Calculated properties

crystal; system; functional; remark; core-level Ga 2p binding-energy shift (relative to its element's mean in the defect-free film) [eV]
amorphous indium gallium oxide with an atomic In:Ga ratio of 1:2; "Ga atom (neighbours O at 1.81, 1.89 and 1.92 Å; H at 1.54 Å; nearest metal Ga at 2.93 Å; 1.54 Å from the defect) at an O vacancy with two H 3.5 and 4.1 Å away (charge 0; as two H on metals; the missing O was bonded to 1 In and 2 Ga; the metals nearest to the vacant site are Ga at 2.0 Å, In at 2.0 Å, Ga at 2.3 Å, In at 3.0 Å and In at 3.5 Å)"; LAK ΔSCF on r²SCAN geometries; "not checked against measurements; a learned potential made the glass"; -0.19
amorphous gallium zinc oxide with an atomic Ga:Zn ratio of 2:1; "Ga atom (neighbours O at 1.84, 1.90, 2.04 and 2.18 Å; H at 1.55 Å; nearest metal Ga at 2.85 Å; 1.55 Å from the defect) at an O vacancy holding one H (charge -1; as H on metal; the missing O was bonded to 3 Ga; nearest metals Ga at 1.7 Å, Ga at 1.8 Å, Ga at 2.2 Å, Zn at 2.9 Å and Ga at 3.1 Å)"; r²SCAN ΔSCF; "not checked against measurements; a learned potential made the glass; metals trap two of the electrons; without the cell's charged background, about 0.2 eV higher per unit of positive charge"; -0.43